## Pb2HfTiO6 (#99)
MACE-MPA-0 (machine-learned potential) results
lowest optical phonon at the zone centre (negative if imaginary): 18.32 cm⁻¹

## BiSbTe3, two-dimensional (2D) nanosheet, uniaxial strain of -0.75% in the sheet plane, transverse to the shortest primitive vector
PBE+D4 results
ionization energy: 5.08 eV

## IrCo6 (#63)
DFT (r2SCAN) results
density of states within about 0.4 eV of the Fermi level: 0.864 states/eV per atom
spin polarisation near the Fermi level: -65.81 %
largest spin moment on one atom: 1.957 μB

## SnGe3Se2Te2 (Pm), -1% biaxial strain in the (001) plane
DFT (LDA) results
volume: 24.6 Å³/atom

## BiSb (R3m), +4.5% biaxial strain in the (11-20) plane, other dimensions held
DFT-PBE results
calculated band gap: 0.00 eV

## GeSi3 (#8), uniaxial strain ε = +1% along [001]
DFT-PBE results
lattice constant a: 10.87 Å
lattice constant b: 3.905 Å
lattice constant c: 13.04 Å
density: 2.825 g/cm³
mean distance to the nearest neighbour: 2.382 Å
shortest distance from Ge to its first shell of neighbours: 2.390 Å

## SnPt2WS8 (#8)
DFT (LDA) results
remark: doubtful: the average over energy may be far from the value at the Fermi level itself, and can even change the other way
density of states within about 0.4 eV of the Fermi level: 0.278 states/eV per atom

## TaRuO4 (#14)
MACE-MPA-0 (machine-learned potential) results
volume: 10.6 Å³/atom

## LaRhGe3 (#107)
PET-OMat-S (machine-learned potential) results
volume: 20.3 Å³/atom

## SrAl2Te4 (#97)
GW (G₀W₀@PBE) results
calculated band gap: 2.15 eV

## SrSnSe2 (#166)
DFT-PBE results
mean electron mass: 0.21 m_e

## V3MoO6 (R3), +2.4% uniaxial strain along [0001], other dimensions held
DFT-PBE results
remark: doubtful
calculated band gap: 0.00 eV

## CaCo2ZrO6 (#123)
DFT-PBEsol results
remark: doubtful
density of states within about 0.2 eV of the Fermi level: 0.417 states/eV per atom

## Nb2CGa MAX phase (#194)
SCAN results
density of states within about 0.2 eV of the Fermi level: 0.419 states/eV per atom

## Ti2SiGe (#51)
DFT (LDA) results
remark: without LO-TO splitting
top optical phonon: 417 cm-1

## SnGeC14 (P-4m2)
DFT (LDA) results
volume: 7.3 Å³/atom

## Ta2Mo2Se7Te (#156)
PBE+D3(BJ) results
energy of formation: -0.68 eV/atom

## CuAu-ordered Ga2PAs
HSE06@PBE results
calculated smallest direct gap: 1.928 eV
measured: GaP0.5As0.5 (alloy, F-43m): smallest direct gap 2.04 eV (polycrystal, 1e+17 carriers per cm³, 300 K, electroreflectance)

## HfTa2C3 (#63)
PET-OMat-S (machine-learned potential) results
volume: 11.6 Å³/atom

## MgZnO2 (Cm), +3% biaxial strain in the (001) plane
DFT-PBEsol results
longest distance from O to its first shell of neighbours: 2.012 Å
strain normal to the (001) plane: -3.386 %

## PbCd2F6 (#139), (001) biaxial strain, ε = -1.5%
PET-MAD-S 1.6 (machine-learned potential) results
energy relative to the unstrained cell: 3.263 meV/atom
mean in-plane stress, positive in tension: -2.456 GPa

## MoWTe4, two-dimensional (2D) nanosheet, under an in-plane biaxial strain of -1.5%
HSE06@PBE results
electron affinity: 3.20 eV

## Y3TaO7 (C2221), +2% uniaxial strain along [010], other dimensions held
HSE06@PBE results
calculated band gap: 5.43 eV

## NdLaCrGa6 (F-43m)
DFT-PBE results
density of states within about 0.2 eV of the Fermi level: 0.967 states/eV per atom
spin polarisation near the Fermi level: 59.19 %
largest spin moment on one atom: 2.992 μB